Computed values

- SrCaRuH6 (space group F-43m): DFT (LDA) Hill shear modulus 38.51 GPa, modulus of elasticity (Hill average) 95.47 GPa, largest normal-mode wavenumber at the simulation cell's Brillouin-zone center 1810 cm-1, mixing energy relative to Sr2RuH6 and Ca2RuH6 in the Fm-3m structure 12.02 meV per atom, isotropic Poisson ratio (VRH) 0.240, polycrystalline longitudinal elastic wave velocity v_l 5.248 km/s
- W3TaS2Se6 (space group No. 187), As_Se defect (site 1 of 3), substitution level 1/18: r2SCAN+D3(BJ) substitution energy 1.78 eV
- RhLi2K2O4 (space group No. 12), Se_O defect (3-fold site), substitution level 1/16: r2SCAN+D3(BJ) calculated widest DOS gap near the Fermi level E_F 0.825 eV, calculated highest occupied to lowest unoccupied eigenvalue gap 0.070 eV
- (10-10) Sn6In2CuAu3 surface (space group No. 164), 11.4 Å thick: DFT-HSE06 DOS within ~0.2 eV of E_F 0.347 states/eV per atom
- Zn3S2Se (space group P3m1), neutral Se interstitial, 24-atom cell: HSE06@PBE calculated widest DOS gap near the Fermi level E_F 2.058 eV, calculated highest occupied to lowest unoccupied eigenvalue gap 2.058 eV
- Nb2Sr2O7 (space group No. 12): DFT-HSE06 calculated widest DOS gap near the Fermi level E_F 5.678 eV, calculated highest occupied to lowest unoccupied eigenvalue gap 5.678 eV; vs observed: Nb2Sr2O7 (phase not stated): band gap 3.9 eV (indirect, with tail to 3.4 eV, photoelectrolysis quantum efficiency)
- AgYSe2 (space group No. 164): MACE-MPA-0 (machine-learned potential) cell volume per atom 24.5 A^3/atom
- CdSe (space group Fm-3m), Te substituting for Cd, 1 in 16: DFT-PBEsol unit-cell edge length a 5.661 angstrom, mean dopant–neighbour distance over the 6 closest atoms 2.830 angstrom, change in average atomic volume 1.091 %
- (110) Cu2NiIr surface (space group No. 99), 5.5 Å thick: DFT-PBEsol WF 5.06 eV
- Bi4Ag4Pb3Ca (space group No. 8): DFT-PBEsol cell volume per atom 26.6 A^3/atom
- (100) VRb2Cl3F surface (space group No. 71), 10.5 Å thick: DFT-HSE06 (remark: not the ground state) VBM depth below vacuum 3.97 eV
- (110) CdSbSe2I surface (space group No. 12), 7.9 Å thick: HISS+SOC electron affinity 4.12 eV